[r2SCAN] SiO₂ on biaxially strained Si₀.₇₅Ge₀.₂₅(001) (in-plane lattice constant of Si), Si dangling bond (backed by two Si and one Ge, a model of the Pb1 centre) near the interface, 1.0 Å into the Si0.75Ge0.25 from interface 1, total charge 0, reaction: Si• + H2O → Si-OH + H (remark: one path at one site in one model; the released atom ends up bonded, not free; an end point may not be fully relaxed; not checked against measurements): energy of the initial state relative to the neutral dangling bond alone and H2O in the gas = -0.33 eV, energy of the transition state relative to the neutral dangling bond alone and H2O in the gas = 1.58 eV, energy of the final state relative to the neutral dangling bond alone and H2O in the gas = -0.30 eV
[LC-ωPBE] C dangling bond back-bonded to three Si atoms near the interface of SiO₂ on the polar (0001) and (000-1) faces of 4H-SiC, 0.8 Å into the 4H-SiC from interface 2, the C face, (000-1), of 4H-SiC against SiO2, total charge 0, reaction: C• + H2O → C-OH + H (remark: one path at one site in one model; not checked against measurements): energy of the initial state relative to the neutral dangling bond alone and H2O in the gas = 0.53 eV, energy of the transition state relative to the neutral dangling bond alone and H2O in the gas = 3.18 eV, energy of the final state relative to the neutral dangling bond alone and H2O in the gas = 2.07 eV
[LC-ωPBE] silicon dangling bond backed by two Si and one Ge near the interface of SiO₂ on Si₀.₅Ge₀.₅(001) biaxially strained to Si, 0.8 Å into the Si0.5Ge0.5 from interface 2, total charge 0, reaction: Si• + H2O → Si-OH + H (remark: one path at one site in one model; the bonds that change differ from those named; the released atom ends up bonded, not free; an end point may not be fully relaxed; not checked against measurements): energy of the initial state relative to the neutral dangling bond alone and H2O in the gas = 0.34 eV, energy of the transition state relative to the neutral dangling bond alone and H2O in the gas = 1.45 eV, energy of the final state relative to the neutral dangling bond alone and H2O in the gas = -0.07 eV
[RPBE] a Si dangling bond (backed by two O and one Si) near the interface of SiO2 on Si(110), 1.4 Å into the amorphous SiO2 from interface 1, total charge 0, reaction: Si• + H2O → Si-OH + H (remark: one path at one site in one model; the released atom ends up bonded, not free; an end point may not be fully relaxed; the path dips below its start; not checked against measurements): energy of the initial state relative to the neutral dangling bond alone and H2O in the gas = 0.35 eV
[RPBE] As dangling bond (back-bonded to two Ga) near the Al₂O₃/As-terminated GaAs(001) interface, 0.7 Å into the GaAs from interface 1, the upper As-terminated (001) face of GaAs against Al2O3, total charge 0, reaction: among the atoms of As• + H2O, a step that breaks O-H and forms As-H and Al-O (remark: one path at one site in one model; the reactants have a lower arrangement; not checked against measurements): energy of the initial state relative to the neutral dangling bond alone and H2O in the gas = 0.16 eV